Compound & Space group & System & Functional & Tensile surface stress averaged over directions [N/m] \\
\hline
(10$\bar{1}$1) holmium digallide surface & P6/mmm, No. 191 & outermost layer Ga, subsurface Ho & DFT (r2SCAN) & 1.0 \\
(115) Sr$_{5}$Rh$_{14}$B$_{10}$ surface & Fmmm, No. 69 & outermost layer Sr, subsurface 3 B & DFT (r2SCAN) & 1.4 \\
(100) Y$_{2}$SiSe surface & I4$_{1}$/amd, No. 141 & outermost layer Y$_{2}$SiSe, subsurface Y$_{2}$SiSe & DFT (r2SCAN) & 1.3 \\
(210) NiPS surface & P2$_{1}$3, No. 198 & outermost layer S (out of PS), subsurface Ni, P (out of PS) and PS & DFT (r2SCAN) & 1.7 \\
(110) Ca$_{2}$Pt$_{2}$Al surface & C2/c, No. 15 & outermost layer Ca, subsurface Pt & DFT (r2SCAN) & 1.0 \\
(011) wolframite-type manganese tungstate surface & - & outermost layer O, subsurface Mn & r2SCAN+U & 0.9 \\
(211) CsCl-type barium sulfide surface & - & outermost layer BaS, subsurface BaS & r2SCAN+rVV10 & 0.6 \\
(10$\bar{1}$0) Zr$_{6}$PtSb$_{2}$ surface & P$\bar{6}$2m, No. 189 & outermost layer Zr, subsurface Sb & DFT (r2SCAN) & 0.3 \\